Simulation summary

When interstitial H near the interface of SiO2 on relaxed Si0.25Ge0.75(001) (8.7 Å into the Si0.25Ge0.75 from interface 1, bonded to 1 Ge + 1 Si at charge +1, bonded to 1 Si at charge -1) is calculated with TASK (remark: one site in one model; shallow levels aren't counted; its depth differs with its charge), the q(E_F = E_VBM), Si₀.₂₅Ge₀.₇₅ is 1 e and the favored charge state under n-type-limit conditions, E_F = E_C of Si₀.₂₅Ge₀.₇₅ is -1 e.

We ran r²SCAN on r²SCAN+rVV10 geometries on a free-standing slab model of the anatase (I41/amd) TiO₂ (101) surface containing 6 cation layers (2×1 cell, bare, doped with 1 Y for Ti and 1 interstitial H per 39 Å² cell, dopants in the outermost cation layer) (remark: the same calculation in r2SCAN+rVV10 missed its lab check) and found that its ΔE_seg of Y from the middle of the slab (favorable if < 0) is -0.712 eV per Y.

When near-interface Ge_Ga plus H in an a-HfO₂/a-InGaZnO₄ stack (2.9 Å into the amorphous InGaZnO4 from interface 1) is calculated with r2SCAN (remark: one site in one model; one charge is only metastable; the glass itself may hold the carrier; includes a wider rearrangement of the stack; the same calculation in HSE06 missed its lab check), the (+2/+1) charge transition level above the a-InGaZnO₄ VBM is 2.38 eV, the (+2/0) charge transition level above the a-InGaZnO₄ VBM is 2.01 eV and the (+1/0) charge transition level above the a-InGaZnO₄ VBM is 1.64 eV.

We ran PBEsol ΔSCF on r²SCAN+rVV10 geometries on a C atom (bonded to 2 H, C and Si) of intact adsorbed (3-aminopropyl)triethoxysilane on bare Ru(0001) (coverage 0.63 per nm²) (remark: not checked against measurements) and found that its core-level C 1s binding-energy shift (relative to C bonded to 2 H, C and Si in gaseous APTES, after adding the adsorbate-free surface's work function) is 0.12 eV.

When B diffusion along the Σ19 (116)[1-10] symmetric tilt grain boundary in bcc Mo is calculated with r2SCAN (remark: this method missed its lab check; may depend on the cell's width), the B interstitial migration barrier along [331̄] is 3.30 eV.

We ran HSE06 on a pair made of aluminum-site magnesium and aluminum-site magnesium in θ-alumina (charge 0, spin 1, on the Al site with 6 O at a mean 1.93 Å and the Al site with 6 O at a mean 1.93 Å, about Ci symmetry, nucleus: O with 2 Al at 1.75 to 1.92 Å and 2 Mg at 2.01 to 2.06 Å, 2.83 Å from the atom with the most spin, mean of 2 alike) and found that its integrated p spin density inside the atomic PAW sphere is 0.027 electrons.

When an In atom (bonded to 6 O; to 5 O without the defect; 3.28 Å from the defect) at interstitial H (charge -1; as a hydroxyl; nearest metals Ga at 2.5 Å, In at 2.5 Å, In at 2.9 Å, In at 2.9 Å and Ga at 2.9 Å) in amorphous In-Ga oxide (In:Ga = 2:1) is calculated with HSE06 on r²SCAN geometries (remark: such values missed their lab check, which had only other elements; a learned potential made the glass; metals trap two of the electrons, and in HSE06 such forms are almost never as stable as charge +1; includes a lasting rearrangement of the glass), the ¹¹⁵In nuclear quadrupole coupling constant (C_Q) is -353 MHz.

We ran r2SCAN on a monolayer of NbOI₂-type NbOClBr (Cl and Br on alternate bridges, with the metals paired across Cl) (uniform polarization reversal at fixed lattice) (remark: not checked against measurements) and found that its polarization switching barrier is 27.95 meV per 8-atom cell.

We ran optB88-vdW//rev-vdW-DF2 on the reaction Al(CH2CHCH2)(CH3)* → Al(CH2CHCH2)* + CH3* on Al-terminated Ni2Al3(10-11) (remark: the same calculation in rev-vdW-DF2 missed its lab check; the barrier may be too low, as DFT didn't follow the whole path) and found that its E_TS − E_IS, with the adsorbed reactant as initial state is 0.62 eV.

When the reaction AlCpI2* → AlI2* + (Cp)* on Al-terminated NiAl(100) is calculated with rev-vdW-DF2 (remark: this method missed its lab check), the saddle-point energy with respect to the gaseous reactant is -3.41 eV.

We ran r2SCAN on an O atom (bonded to 3 In and 1 Zn; 3.07 Å from the defect) at an O vacancy with one H 2.2 Å away (charge -1; as H on metal; the missing O was bonded to 2 In and 1 Zn; the metals nearest to the vacant site are In at 1.6 Å, Zn at 1.7 Å, In at 2.4 Å, Ga at 3.3 Å and In at 3.5 Å) in amorphous In-Ga-Zn oxide (In:Ga:Zn = 3:1:1) (remark: not checked against measurements; a learned potential made the glass; it may ionize in a larger cell; metals trap two of the electrons, and in HSE06 such forms are almost never as stable as charge +1; without the cell's charged background, about 0.2 eV higher per unit of positive charge; with the core hole its sign may differ) and found that its O 1s BE shift (initial state only) vs. mean O BE of the defect-free film is 0.37 eV and its ΔE_B(O 1s, initial state) with respect to the same site in the defect-free cell is 0.00 eV.

We ran r²SCAN on HSE06 geometries on a pair made of hafnium-site zirconium and hafnium-site silicon in ferroelectric orthorhombic hafnium oxide (charge -1, spin 1/2, about C1 symmetry, nucleus: Zr with 7 O at 2.06 to 2.26 Å, part of the defect, 3.26 Å from the atom with the most spin) (remark: the isotropic part is numerically unsure by about 3 MHz; the electron may be partly the host's own; the isotropic part lacks core polarization; in a test radical the isotropic part was over 25% off the all-electron value) and found that its a_iso(⁹¹Zr) is 2.15 MHz.

When Bi on Si's site in β-Si3N4 (P63/m) (charge 0, spin 1/2, about Cs symmetry, nucleus: Si with 4 N at 1.69 to 1.76 Å, 1.69 Å from the atom with the most spin, mean of 2 alike) is calculated with HSE06 (remark: this charge is never the stable one; the isotropic part lacks core polarization), the isotropic ²⁹Si hyperfine parameter A_iso is 9.04 MHz and the anisotropic ²⁹Si hyperfine constant b (A∥ = a + 2b) is -0.94 MHz.

When diffusion of the pair of substitutional Zn and a vacancy on Al sites in bulk Al3Sc is calculated with PBEsol (remark: the same calculation in r2SCAN missed its lab check), the migration energy is 1.03 eV.

When magnesium-site lead in Mg₃CdTe₄ (P4̄3m) (an ordered alloy, with the pure elements as reservoirs) is calculated with rev-vdW-DF2 with HSE06 band edges (remark: not checked against measurements), the E_form (E_F at midgap) is 1.94 eV and the q minimizing the formation energy E_f(q) at E_F = E_g/2 above the VBM is 0.00 e.

When gaseous CoH(CH3)Cl2 is calculated with ωB97M-V//ωB97X-D3(BJ) (remark: spin-contaminated; a species has a lower, rearranged form), the 2S+1 (ground state) is 2.

When a single Co adatom on the Co_0.75Bi_0.25 surface alloy on Co(0001) (alloyed in the top layer only) is calculated with transition-state theory on r²SCAN+rVV10 with RPBE's prefactor (remark: not checked against measurements; the adatom is metastable, as it's lower once it enters or rearranges the surface; the added element's arrangement is assumed; the prefactor is assumed, and may be tenfold off), the rate per path of the adatom exchange mechanism with a surface-layer atom at 25 °C is 250 s⁻¹ and the rate per path of the adatom exchange mechanism with a surface-layer atom at 100 °C is 25000 s⁻¹.

We ran PBE0-D3(BJ)//ωB97X-D3(BJ) on gas-phase ligand exchange between Al(C₂H₅)(CH₃)Cl and Zn(C₂H₅)₂ to form Al(C₂H₅)₂Cl and Zn(C₂H₅)(CH₃) (remark: not checked against measurements) and found that its ΔH_r(T = 298 K) is -2.9 kJ mol⁻¹.

We ran r²SCAN+rVV10 on a substrate-free ZrO₂ film with a thickness of 6 cation layers, cut parallel to the (111) plane of the polar Pca21 crystal (polar axis c, with 1 × (OH⁻ added on the positive face and H⁺ added on the negative face), doped with 2 N for O and 1 O vacancy per 46 Å² cell, dopants in the middle layers) (remark: not checked against measurements; the doped film is only metastable) and found that its ⟨N_cat⟩ of N is 4, its average N bond length is 2.150 angstrom, its average Bader effective charge of N is -1.70 e, its shortest distance from O vacancy to N is 4.16 Å, its closest N···N contact distance is 4.39 angstrom and its bond-vector change averaged over bonds far from the dopants is 0.06 angstrom.

When an O vacancy near the interface of HfO2 on GaN(0001) (3.0 Å into the amorphous HfO2 from interface 1, the Ga face, (0001), of GaN against HfO2, total charge +1, reaction: H in the O vacancy → the vacancy + H on a nearby anion) is calculated with HISS + transition-state theory with a kT/h prefactor (remark: one path at one site in one model; the products have a lower arrangement; not checked against measurements), the log10(k_rev/s⁻¹) with zero-point energy correction at 125 °C is 8.4 and the log10(k_rev/s⁻¹) with zero-point energy correction at 400 °C is 10.5.

When hydrolytic Ti–N bond scission by H2O in aqueous solution (oxidised titanium nitride surface modelled as a Ti(OH)₃-NHTi(OH)₃ cluster) (3 further explicit waters, in pure water, hydrolysis) is calculated with r²SCAN-D4/SMD//B3LYP-D4 (remark: this method missed its lab check; the metal has fewer neighbors than in many solids, so may react far more easily than its film; the metal may hold too few waters; ωB97M-V's barriers on metals are below measured ones; forms with a further bridge, which can be much lower, were left out), the Δ‡G at 25 °C (greatest increase from the reactants or any preceding local minimum) is 14.5 kJ mol⁻¹ and the log10 of the per-bond transition state theory rate in s⁻¹ at 25 °C in pure H2O is 10.3.

We ran PBE0-D3(BJ)/SMD//B3LYP-D4 on the aqueous-phase scission of the Si-C linkage by F⁻ in the Si(OH)₃-CH₃ cluster representing a low-κ organosilicate dielectric (no further explicit waters, etchant at 1 mol/L, associative path) (remark: this method missed its lab check; with so few waters the separated reactants lie too high, so the etchant seems too reactive) and found that its Gibbs free energy of association of the separated reactants into the reactant complex at 25 °C is -37.8 kJ mol⁻¹, its activation free energy from the separated reactants to the first transition state (Si–F bond formation) at 25 °C is -2.5 kJ mol⁻¹, its Gibbs energy of the addition intermediate at 25 °C measured from the isolated reactants is -20.2 kJ mol⁻¹, its relative free energy of TS2 at 25 °C (Si-C cleavage and H transfer, separated reactants taken as zero) is 79.0 kJ mol⁻¹ and its relative free energy of the product complex (PC) at 25 °C, with the sum of the isolated reactants set to zero is -110.4 kJ mol⁻¹.

We ran G0W0@ωB97X-D3(BJ)//ωB97X-D3(BJ) on gaseous TaCl5(NHMe2) (name: pentachloro(dimethylamine)tantalum) (remark: not checked against measurements) and found that its binding energy of the occupied level numbered 7 from the HOMO, degenerate sets counted once is 13.4 eV, its binding energy of the occupied level numbered 8 from the HOMO, degenerate sets counted once is 13.9 eV, its binding energy of the occupied level numbered 9 from the HOMO, degenerate sets counted once is 14.2 eV, its binding energy of the occupied level numbered 10 from the HOMO, degenerate sets counted once is 14.5 eV, its binding energy of the occupied level numbered 11 from the HOMO, degenerate sets counted once is 14.5 eV and its binding energy of the occupied level numbered 12 from the HOMO, degenerate sets counted once is 15.1 eV.

When an O atom (neighbours Ga at 1.81 Å (which has 4 O), Zn at 1.93 Å (4 O), Zn at 1.98 Å (5 O); 3.11 Å from the defect) at an O vacancy holding one H (charge -1; as H on metal; the missing O was bonded to 2 Ga and 1 Zn; nearest metals Zn at 1.7 Å, Ga at 1.9 Å, Zn at 2.5 Å, Zn at 3.0 Å and Ga at 3.1 Å) in Ga-Zn-O in the amorphous phase (Ga:Zn at. ratio 1:1) is calculated with HSE06 ΔSCF on r²SCAN geometries (remark: not checked against measurements; a learned potential made the glass; metals trap two of the electrons; includes a lasting rearrangement of the glass; without the cell's charged background, about 0.2 eV higher per unit of positive charge), the ΔE_B(O 1s) with respect to the pristine-film O average is -0.67 eV.